First-principles data

clean (100)-oriented MgO surface, F atom (bonded to Si, and to Mg of the surface; one of 4 alike) of intact adsorbed SiF4, coverage 0.71 per nm² / r2SCAN on r2SCAN+rVV10 geometries / ground-state partial charge on F from Bader analysis -0.86 e / q<sub>Bader</sub>(F) with the core hole (hole charge included) -0.04 e / increase in the adsorbate's Bader electron population with the core hole (an overestimate of the charge transfer) 0.13
adlayer of TiCp on Al-terminated Al3Ti(110), 1.4 nm² cell / r2SCAN+rVV10//rev-vdW-DF2 (remark: not checked against measurements; may include the slab's own magnetism) / ΔE<sub>f</sub> per adsorbate at 2.9 nm^-2 vs. Ti(s), CH<sub>4</sub>(g), H<sub>2</sub>(g), mean 4.45 eV
aqueous conversion of [As(HPO4)(OH)4]⁻ (trigonal bipyramidal, singlet, ligand bound by 1 phosphoryl O, protonated at phosphoryl O) to [AsO(HPO4)(OH)2]⁻ (tetrahedral, singlet, ligand bound by 1 phosphoryl O, protonated at phosphoryl O), balanced by liquid water; ligand, in any protonation state: phosphate / r2SCAN-D4/SMD//B3LYP-D4 with no outer waters (remark: not checked against measurements) / ΔG° at 25 °C 1.3 kJ/mol
CH3NCH2 adsorbed on Si-terminated hexagonal MoSi2(10-11) / optB88-vdW//rev-vdW-DF2 (remark: the same calculation in rev-vdW-DF2 missed its lab check) / E<sub>ads</sub> (negative if bound) -1.99 eV / formation energy relative to CH<sub>4</sub>(g), NH<sub>3</sub>(g) and H<sub>2</sub>(g) 1.06 eV
V_O near the a-ZrO<sub>2</sub>/a-Al<sub>2</sub>O<sub>3</sub> interface, 3.1 Å into the amorphous ZrO2 from interface 2, at a site bonded to 2 Zr, Fermi level at the VBM of amorphous ZrO2, against O2 molecules / HISS (remark: one site in one model; not converged with the cell's size; not checked against measurements) / defect formation energy in charge state 0 6.99 eV
β-Ga2O3 (C2/m), F on O's site next to N on O's site, charge +1, spin 1/2, on the O site with 3 Ga at a mean 1.91 Å and the O site with 3 Ga at a mean 1.87 Å, about C1 symmetry, nucleus: Ga with 3 O at 1.83 to 1.86 Å and 1 N at 1.90 Å, 1.9 Å from the atom with the most spin / r2SCAN on HSE06 geometries (remark: the isotropic part lacks core polarization; in a test radical the isotropic part was over 25% off the all-electron value) / isotropic hf interaction constant a of ⁶⁹Ga -125 MHz / anisotropic part (A∥ − a<sub>iso</sub>)/2 of the ⁶⁹Ga hyperfine interaction 2.94 MHz
clean anatase TiO<sub>2</sub>(101) surface, ordered monolayer of the phosphonic acid C4H11O3P (R-PO(OH)2 → RPO3H* + H*, R = butyl, H* on a surface anion), 2.58 molecules per nm², 1 per cell / r2SCAN+rVV10 on rev-vdW-DF2 geometries (remark: this kind of calculation missed its lab check; such changes were mostly too negative) / work function shift ΔΦ on coating (vacuum-level step, excluding band bending) -1.31 eV
SnF(OH) → Sn(OH) + F (gas phase) / PBE0-D3(BJ)//ωB97X-D3(BJ) (remark: not checked against measurements) / BDE at 0 K 5.19 eV
HfZrO<sub>4</sub> (Pc, #7), O<sub>i</sub>-W<sub>Hf</sub> associate, polar orthorhombic phase, Hf and Zr in alternate (001) planes, charge 0, on the O site with 2 Hf at 2.04 to 2.13 Å and 1 Zr at 2.17 Å / r²SCAN (remark: such values missed their lab check, which had only other elements) / initial-state shift in Hf 4f core-electron binding energy (ΔCEBE) from its perfect-crystal value, for a single atom 2.7 Å from the defect center 0.08 eV / initial-state shift in Zr 3d core-electron binding energy (ΔCEBE) from its perfect-crystal value, for a single atom 2.7 Å from the defect center 0.30 eV / initial-state ΔE<sub>B</sub>(Zr 3d), defective minus perfect crystal, for a single atom 3.3 Å from the defect centre (lower signed value of 2 site types there) -0.12 eV / initial-state ΔE<sub>B</sub>(Zr 3d) w.r.t. perfect crystal (one atom at r = 3.3 Å from defect center, higher-valued of 2 site types at this r) -0.02 eV / initial-state shift in Hf 4f core-electron binding energy (ΔCEBE) from its perfect-crystal value, for a single atom 4.2 Å from the defect center -0.33 eV
baddeleyite (ZrO<sub>2</sub>), H<sub>i</sub>-N<sub>O</sub> associate, charge -1, spin 1/2, on the O site with 3 Zr at a mean 2.09 Å, about C1 symmetry, nucleus: H with 1 N at 1.03 Å and 2 Zr at 2.41 to 2.49 Å, part of the defect, 2.41 Å from the atom with the most spin / PBEsol on HSE06 geometries (remark: this charge is never the stable one) / ¹H isotropic hyperfine coupling constant 4.83 MHz / ¹H dipolar hyperfine coupling T (A∥ = a<sub>iso</sub> + 2T) 1.59 MHz / Voronoi spin population of the atom 0.011 electrons
Ta(NH<sub>3</sub>)Cl<sub>4</sub>* → Ta(NH<sub>2</sub>)Cl<sub>4</sub>* + H* on the N-terminated ε-TaN(10-11) surface / harmonic transition-state theory on optB88-vdW//rev-vdW-DF2 (remark: the same calculation in rev-vdW-DF2 missed its lab check on barriers) / log10(k<sub>f</sub>/s⁻¹) at 200 °C 2.9 / log10(k<sub>f</sub>/s⁻¹) at 300 °C 4.6 / log10(k<sub>f</sub>/s⁻¹) at 400 °C 5.8
chlorine substituting for oxygen in amorphous In<sub>2</sub>O<sub>3</sub>, at an O site originally bonded to In at 2.04 Å, In at 2.05 Å, In at 2.10 Å, Fermi level at the conduction band minimum, against ½Cl2 and ½O2 / HISS (remark: a learned potential made the glass; not checked against measurements; one site in one model; may include the glass's own relaxation; includes a lasting rearrangement of the glass) / formation energy in charge state +1 1.58 eV
AlMe2Cl adsorbed on bare InAs(110), coverage 0.64 per nm², intact / HSE06-D3//r2SCAN+rVV10 (remark: the same calculation in r2SCAN+rVV10 missed its lab check) / adsorption energy relative to half a free dimethylaluminium chloride molecule, [AlMe2Cl]2 -1.12 eV
amorphous InGaZnO4 of low density (5.53 g/cm³), Ga atom (bonded to 5 O at 1.87 to 2.14 Å), defect-free, quenched sample 7 / r2SCAN with semicore states (remark: such values missed their lab check; a learned potential made the glass) / C_Q(⁷¹Ga) -20.5 MHz
RuAl (Pm-3m, #221), boron diffusing interstitially / r²SCAN (remark: not checked against measurements) / migration barrier for 3D diffusion without ZPE correction 1.40 eV / activation barrier for 3D migration including zero-point vibrational energy 1.36 eV
gaseous GeH2I⁺, cation of: iodogermyl radical / ωB97M-V//ωB97X-D3(BJ) / ground-state multiplicity 1
SiGe (F-43m) at a substitutional Ga doping level of 8.7×10²⁰ cm⁻³ (Ge-site dopant fraction x = 3.7%), ordered alloy, periodic array of neutral dopants, at the undoped r2SCAN lattice, no spin-orbit coupling / TASK on r2SCAN geometries (remark: not checked against measurements) / undoped-host L-valley offset E<sub>L</sub> − E<sub>c</sub> 0.541 eV / change from undoped to doped in the band-edge-referenced energy of the L conduction valley 0.006 eV
amorphous In-Ga-Zn-O (In:Ga:Zn = 1:3:6), O atom (bonded to 1 In, 1 Ga and 2 Zn; 3.13 Å from the defect) at an O vacancy (charge +2; the missing O was bonded to 1 In, 1 Ga and 1 Zn; nearest metals Ga at 2.3 Å, Zn at 2.4 Å, In at 2.5 Å, Ga at 2.7 Å and Zn at 3.2 Å) / LAK on r2SCAN geometries (remark: such values missed their lab check; a learned potential made the glass) / C_Q(¹⁷O) -3.43 MHz
electron-induced loss of a singly charged oxygen cation from gas-phase MoO<sub>2</sub>(NH<sub>2</sub>) leaving neutral MoO(NH<sub>2</sub>) and 2 free electrons / r2SCAN-D4//ωB97X-D3(BJ) (remark: not checked against measurements) / thermodynamic threshold (T = 0 K) 20.47 eV
AlN(10-10), with one F on each top Al and one H on each top N / r2SCAN ΔSCF on r2SCAN+rVV10 geometries (remark: its lab check passed, but had no case like this; its calibration, in a metal, may not carry over) / binding energy E<sub>b</sub> of the 2p3/2 level of interior aluminum approximately 6 Å deep (with respect to the vacuum level, aligned to one measured peak) 80.05 eV
interface-adjacent O vacancy in the SiO<sub>2</sub>/4H-SiC(11-20) heterostructure, 1.7 Å into the amorphous SiO2 from interface 2, at a site bonded to 2 Si / HISS (remark: one site in one model; one charge is only metastable; the carrier is trapped on other atoms nearby; the defect moves or rebonds away from this site; the same calculation in HSE06 missed its lab check) / (-1/-2) charge transition level above the VBM of 4H-SiC 4.25 eV
polar Pca2₁ phase of HfO<sub>2</sub> with 3.12 cat.% Ca and compensating vacancies on 1.56% of O sites, (111) film at +1% biaxial strain, one quasi-random Hf31CaO63 cell, uniform polarization reversal through the tetragonal structure / HSE06 on r2SCAN+rVV10 geometries (remark: the tetragonal structure is no minimum here, so the path may pass by others) / calculated energy band gap (at the transition state) 5.7 eV
Y<sub>2</sub>Si<sub>2</sub>O<sub>7</sub> in the amorphous state, reaction Si-O + H2O → Si-OH + H-O of one molecule with one Si-O bond, at one 1.64 Å bond picked as typical, with the attacked Si bonded to 4 O, and the leaving O to 1 Si and 2 Y at angles of 97° and 124° to the bond / r2SCAN+rVV10 (remark: this method missed its lab check on reaction energies; a learned potential made the glass; other bonds change too; the search is unsure in glasses with a metal) / Δ<sub>r</sub>E relative to the infinitely separated molecule and glass, negative if exoergic 0.35 eV
third transition state in the aqueous oxidation of the Si-Ge bond of SiH2(OH)-Ge(GeH3)3 (a cluster model of SiGe) by peracetic acid, 3 further explicit waters, etchant at 1 mol/L, multistep oxidation; at this point: Si-O forms, Ge-O forms, Si-Ge breaks and O-O breaks / ωB97M-V/SMD//B3LYP-D4 / Wiberg bond index (WBI) for the Si-Ge bond to the departing group 0.70 / IAO net charge q(Si) of the central atom 0.99 e / net atomic charge of the leaving Ge from IAO population analysis -0.13 e / Wiberg bond index (WBI) for the incipient Si–O bond 0.05